{"compound": "Nb2 Ta9", "space_group": "No. 12", "system": "(1 1 0) face, t_film = 8.9 Å", "method": "HSE06", "remark": "doubtful: it includes the strain energy of another functional's geometry", "E_surf [J/m2]": 2.74}
{"compound": "Co2Zn2Ga", "space_group": "P4/mbm", "method": "r2SCAN", "bulk modulus B [GPa]": 147}
{"compound": "C2 Mo3 N2 Zr1", "space_group": "No. 12", "system": "(0 1 0) face, t_film = 4.4 Å", "method": "r2SCAN+SOC", "work function [eV]": 4.27}
{"compound": "Er1 Ge1 Ti1", "space_group": "No. 129", "system": "(1 0 0) face, t_film = 4.0 Å", "method": "PBEsol", "E_surf [J/m2]": 1.42}
{"compound": "Ag2 Ga1 Y8", "system": "(100)-oriented slab, approximately 8 Å thick, indexed in the unit cell of the ordered structure", "method": "PBEsol", "a [Å]": 5.115, "unit-cell edge length b [Å]": 6.834, "mean nearest-neighbour distance [Å]": 2.923, "thickness between the outermost atoms [Å]": 6.191}
{"compound": "P4 Pa3", "space_group": "No. 220", "method": "PBEsol", "density of electronic states g(E) within roughly 0.4 eV on either side of the Fermi level [states/eV per atom]": 1.294}
{"compound": "Pt3 S5 Se5 Ti2", "space_group": "No. 1", "system": "Bi_Ti defect (next to 3 S and 3 Se), 1 in every 4 substituted", "method": "rVV10", "substitution energy [eV]": 3.37}
{"compound": "Nb8Au", "space_group": "I4/mmm", "system": "(101) surface, 6.4 Å film", "method": "HSE06", "work function [eV]": 3.71}
{"compound": "Bi2 Cs1 Na5", "space_group": "No. 156", "system": "(11-20) face, t_film = 5.4 Å", "method": "HSE06", "ionisation energy [eV]": 2.63}
{"compound": "I6 Pb5 S2", "space_group": "No. 12", "system": "freestanding sheet, 2-layer-thick film", "method": "HSE12s", "computed direct gap E_g,dir [eV]": 2.643, "hole eff. mass (directional harmonic avg.) [m₀]": 0.812, "observed": "bulk I6 Pb5 S2 (C2/m): optical gap = 2.0 eV (single crystal, 298 K, approximate value, reflectance)"}
{"compound": "Cu2 Ni3 Ru2", "space_group": "No. 160", "system": "Ag_Cu defect (next to 6 Cu and 6 Ni), x_Ag = 12.5%", "method": "r2SCAN", "a [Å]": 2.599, "length of lattice vector c [Å]": 43.44, "doped-site bond distance d_avg, averaged over the 12 nearest neighbours [Å]": 2.593, "atomic volume change ΔΩ/Ω_0 [%]": 1.578}
{"compound": "Zr2RuGe2", "space_group": "P4/mbm", "system": "neutral Zr-on-Ru antisite, 30-atom cell, from the pure elements", "method": "PBEsol", "ΔE_f [eV]": 1.53}
{"compound": "wurtz-stannite Cu2ZnSiS4", "system": "Ga_Zn defect, 1 in every 4 substituted", "method": "PET-OMat-S (machine-learned potential)", "substitution energy [eV]": 1.08}
{"compound": "SnGe2Si3N8", "space_group": "R-3m", "system": "P substituting for N (next to 1 Ge and 3 Si), 1 in 16", "method": "AM05", "computed widest band gap in the vicinity of the Fermi level [eV]": 0.522, "computed gap between the highest occupied and lowest unoccupied levels [eV]": 0.522}
{"compound": "FeGe2", "space_group": "I4/mcm", "system": "(100) surface, 5.8 Å film", "method": "r2SCAN", "E_surf [J/m2]": 1.05}
{"compound": "Ba2 Se3", "space_group": "No. 2", "system": "(0 1 0) face, t_film = 9.8 Å", "method": "PBEsol", "computed direct gap E_g,dir [eV]": 1.967}
{"compound": "Cd5 Mg3 Te8", "space_group": "No. 6", "method": "LDA", "computed widest band gap in the vicinity of the Fermi level [eV]": 1.026, "computed gap between the highest occupied and lowest unoccupied levels [eV]": 1.026}
{"compound": "La4PdZn", "space_group": "P4/mcc", "method": "HSE06", "density of electronic states g(E) within roughly 0.4 eV on either side of the Fermi level [states/eV per atom]": 0.987}
{"compound": "GdP", "system": "(001) film, about 8 Å thick, with Y for the outermost Gd", "method": "HSE06", "largest atomic spin magnetic moment [Bohr magnetons]": 6.882}
{"compound": "Cu5 Mg1", "space_group": "No. 191", "system": "neutral Vac_Mg defect, in the copper-rich limit, using a cell of 36 atoms", "method": "r2SCAN+rVV10", "remark": "doubtful", "ΔE_f [eV]": 2.28}
{"compound": "CaMgS2O8", "space_group": "P-3m1", "method": "MACE-MPA-0+D3(BJ) (machine-learned potential)", "bulk modulus B [GPa]": 73}
{"compound": "Co6 Si5 Ti1", "space_group": "No. 10", "system": "neutral Vac_Si defect (12-fold site), 48-atom supercell, referenced to the pure elements", "method": "HSE06", "remark": "doubtful: it includes the strain energy of another functional's geometry", "ΔE_f [eV]": 2.19}
{"compound": "Ga3Al3Sb2PAs3", "space_group": "Cm", "system": "(010) surface, 18.4 Å film", "method": "PBEsol", "ionisation energy [eV]": 4.92}
{"compound": "Pb1 Sn1 Te2", "system": "(11-20)-oriented slab, parent-cubic {110} orientation, thickness of about 9 Å, with replacement of the outermost tellurium by sulfur", "method": "PBEsol", "mean nearest-neighbour distance [Å]": 2.730, "thickness between the outermost atoms [Å]": 6.333, "distance from a substituted site to the nearest host atom in the film [Å]": 2.562}